{"compound": "CaGaI₃", "space_group": "C2/m, No. 12", "method": "r2SCAN+rVV10", "mean atoms-in-molecules (AIM) basin volume for Ca [Å3]": 14.6, "mean atoms-in-molecules (AIM) basin volume for Ga [Å3]": 24.4, "mean atoms-in-molecules (AIM) basin volume for I [Å3]": 51.6}
{"compound": "Co₂MgMn", "space_group": "P4/mmm, No. 123", "method": "r²SCAN", "mean atoms-in-molecules (AIM) basin volume for Mg [Å3]": 5.4, "mean atoms-in-molecules (AIM) basin volume for Mn [Å3]": 11.5, "mean atoms-in-molecules (AIM) basin volume for Co [Å3]": 17.5}
{"compound": "CeCsS₄Si", "space_group": "Pnma, No. 62", "method": "r2SCAN+rVV10", "mean atoms-in-molecules (AIM) basin volume for Cs [Å3]": 38.1, "mean atoms-in-molecules (AIM) basin volume for Ce [Å3]": 20.2, "mean atoms-in-molecules (AIM) basin volume for Si [Å3]": 5.4, "mean atoms-in-molecules (AIM) basin volume for S [Å3]": 31.9}
{"compound": "RuZr₅", "space_group": "C2/m, No. 12", "method": "r²SCAN", "mean atoms-in-molecules (AIM) basin volume for Zr [Å3]": 20.4, "mean atoms-in-molecules (AIM) basin volume for Ru [Å3]": 25.5}
{"compound": "BClN₂Sr₂", "space_group": "Pnma, No. 62", "method": "r²SCAN", "mean atoms-in-molecules (AIM) basin volume for Sr [Å3]": 18.4, "mean atoms-in-molecules (AIM) basin volume for B [Å3]": 3.9, "mean atoms-in-molecules (AIM) basin volume for N [Å3]": 23.3, "mean atoms-in-molecules (AIM) basin volume for Cl [Å3]": 32.2}
{"compound": "AgCrF₇", "space_group": "Pnma, No. 62", "method": "r²SCAN", "mean atoms-in-molecules (AIM) basin volume for Ag [Å3]": 14.7, "mean atoms-in-molecules (AIM) basin volume for Cr [Å3]": 5.8, "mean atoms-in-molecules (AIM) basin volume for F [Å3]": 14.7}
{"compound": "Hf₃Ir₄Sc", "space_group": "Pmmm, No. 47", "method": "r²SCAN", "mean atoms-in-molecules (AIM) basin volume for Sc [Å3]": 9.6, "mean atoms-in-molecules (AIM) basin volume for Hf [Å3]": 12.3, "mean atoms-in-molecules (AIM) basin volume for Ir [Å3]": 22.7}
{"compound": "MgIn6Ga8", "space_group": "R-3", "method": "r²SCAN", "mean atoms-in-molecules (AIM) basin volume for Mg [Å3]": 6.8, "mean atoms-in-molecules (AIM) basin volume for In [Å3]": 24.9, "mean atoms-in-molecules (AIM) basin volume for Ga [Å3]": 21.2}
{"compound": "AsO₄V", "space_group": "P2₁/c, No. 14", "method": "r²SCAN", "mean atoms-in-molecules (AIM) basin volume for V [Å3]": 8.5, "mean atoms-in-molecules (AIM) basin volume for As [Å3]": 7.4, "mean atoms-in-molecules (AIM) basin volume for O [Å3]": 13.4}
{"compound": "Lu₃O₇Sb", "space_group": "P1̄, No. 2", "method": "r²SCAN", "mean atoms-in-molecules (AIM) basin volume for Lu [Å3]": 11.9, "mean atoms-in-molecules (AIM) basin volume for Sb [Å3]": 9.0, "mean atoms-in-molecules (AIM) basin volume for O [Å3]": 13.5}
{"compound": "FeGe₂LaMn", "space_group": "I4̄m2, No. 119", "method": "r²SCAN", "mean atoms-in-molecules (AIM) basin volume for La [Å3]": 21.8, "mean atoms-in-molecules (AIM) basin volume for Mn [Å3]": 14.0, "mean atoms-in-molecules (AIM) basin volume for Fe [Å3]": 14.9, "mean atoms-in-molecules (AIM) basin volume for Ge [Å3]": 22.0}
{"compound": "GaMgSn", "space_group": "I4mm, No. 107", "method": "r²SCAN", "mean atoms-in-molecules (AIM) basin volume for Mg [Å3]": 7.9, "mean atoms-in-molecules (AIM) basin volume for Ga [Å3]": 26.4, "mean atoms-in-molecules (AIM) basin volume for Sn [Å3]": 30.9}